Computed values

## CoPtCu (#156), +1.6% biaxial strain parallel to (0001)
DFT (PBEsol) results
out-of-plane strain ε⊥ for the (0001) orientation: -1.219 %

## Zn4S3Se (P3m1), +2% biaxial strain in the (0001) plane
DFT (PBE) results
out-of-plane strain ε⊥ for the (0001) orientation: -1.154 %

## HfMoSe3Te (#156), +3% biaxial strain parallel to (0001)
rev-vdW-DF2 results
out-of-plane strain ε⊥ for the (0001) orientation: -1.624 %

## Ti5Pt5Ge3Si2 (R3m), -1.2% biaxial strain in the (0001) plane
DFT (PBEsol) results
out-of-plane strain ε⊥ for the (0001) orientation: 0.962 %

## Ga2AlP3 (#156), -1.2% biaxial strain parallel to (0001)
DFT (PBEsol) results
out-of-plane strain ε⊥ for the (0001) orientation: 0.604 %

## Ta2MoVC4 (#166), +0.5% biaxial strain parallel to (0001)
DFT (PBEsol) results
out-of-plane strain ε⊥ for the (0001) orientation: -0.373 %

## ThGa2 (#191), +0.75% biaxial strain parallel to (0001)
DFT (PBEsol) results
out-of-plane strain ε⊥ for the (0001) orientation: -0.782 %

## VCr2AlO6 (#146), -2% biaxial strain parallel to (0001)
DFT (PBE) results
remark: not the ground state
out-of-plane strain ε⊥ for the (0001) orientation: 1.812 %

## ordered WSe1.75Te0.25 (#156), -3% biaxial strain parallel to (0001)
PBE+D3(BJ) results
out-of-plane strain ε⊥ for the (0001) orientation: 1.230 %

## HfZr2Nb2N5 (R3m), +1.6% biaxial strain in the (0001) plane
DFT (r2SCAN) results
out-of-plane strain ε⊥ for the (0001) orientation: -1.608 %

## Ge3Si2 (R-3m), +1.2% biaxial strain in the (0001) plane
DFT (PBEsol) results
out-of-plane strain ε⊥ for the (0001) orientation: -0.463 %

## beta-copper(I) chloride, -1% biaxial strain parallel to (0001)
DFT (PBE) results
out-of-plane strain ε⊥ for the (0001) orientation: 1.079 %

## Co3GeSnS2 (R-3m), -1.5% biaxial strain in the (0001) plane
DFT (PBEsol) results
out-of-plane strain ε⊥ for the (0001) orientation: 1.113 %

## HfTi3C3N (R3m), -1.5% biaxial strain in the (0001) plane
DFT (PBEsol) results
out-of-plane strain ε⊥ for the (0001) orientation: 0.787 %

## ZrTe2 (zirconium ditelluride) (#164), +1% biaxial strain parallel to (0001)
PBE+D3(BJ) results
out-of-plane strain ε⊥ for the (0001) orientation: -0.484 %

## Cd4Zn2SSe5 (#156), -0.5% biaxial strain parallel to (0001)
DFT (r2SCAN) results
out-of-plane strain ε⊥ for the (0001) orientation: 0.390 %

## MnZnO3 (R32), -1.5% biaxial strain in the (0001) plane
DFT (PBEsol) results
out-of-plane strain ε⊥ for the (0001) orientation: 1.493 %

## Ge2SbGaTe5 (#156), -1.5% biaxial strain parallel to (0001)
rev-vdW-DF2 results
out-of-plane strain ε⊥ for the (0001) orientation: 1.634 %

## ordered ZnGa1.5Al0.5O4 (#166), +0.75% biaxial strain parallel to (0001)
DFT (PBEsol) results
out-of-plane strain ε⊥ for the (0001) orientation: -0.491 %

## PbBi2TiO6 (#146), -1% biaxial strain parallel to (0001)
DFT (PBEsol) results
out-of-plane strain ε⊥ for the (0001) orientation: 1.901 %

## Ge3Si (P3m1), -4.5% biaxial strain in the (0001) plane
DFT (PBE) results
out-of-plane strain ε⊥ for the (0001) orientation: 1.524 %

## MoRu4 (P-6m2), +2% biaxial strain in the (0001) plane
DFT (PBEsol) results
out-of-plane strain ε⊥ for the (0001) orientation: -1.239 %

## Al3GaO6 (R3), -1% biaxial strain in the (0001) plane
DFT (PBEsol) results
out-of-plane strain ε⊥ for the (0001) orientation: 0.575 %

## TiPb2S6 (#164), +0.75% biaxial strain parallel to (0001)
PBE+D3(BJ) results
out-of-plane strain ε⊥ for the (0001) orientation: -0.859 %

## La2PbHfO6 (#148), +1.5% biaxial strain parallel to (0001)
DFT (PBE) results
out-of-plane strain ε⊥ for the (0001) orientation: -0.839 %

## CaCu5-type SrCu5 (#191), -1% biaxial strain parallel to (0001)
DFT (PBEsol) results
out-of-plane strain ε⊥ for the (0001) orientation: 0.855 %

## Ti3Co3Ge2Si (P-62m), +0.5% biaxial strain in the (0001) plane
DFT (PBE) results
out-of-plane strain ε⊥ for the (0001) orientation: -0.604 %

## MgZnO2 (R-3m), -1% biaxial strain in the (0001) plane
DFT (PBE) results
out-of-plane strain ε⊥ for the (0001) orientation: 0.578 %

## HfZrNbN3 (#156), +0.8% biaxial strain parallel to (0001)
DFT (r2SCAN) results
out-of-plane strain ε⊥ for the (0001) orientation: -0.722 %

## Hf2MoN3 (#164), +1.2% biaxial strain parallel to (0001)
DFT (r2SCAN) results
out-of-plane strain ε⊥ for the (0001) orientation: -1.435 %

## ordered W0.25Mo0.75S2 (#187), -1% biaxial strain parallel to (0001)
PBE+D3(BJ) results
out-of-plane strain ε⊥ for the (0001) orientation: 0.345 %

## ordered Ta0.5Nb0.5Al5 (#149), +2.25% biaxial strain parallel to (0001)
DFT (PBE) results
out-of-plane strain ε⊥ for the (0001) orientation: -1.792 %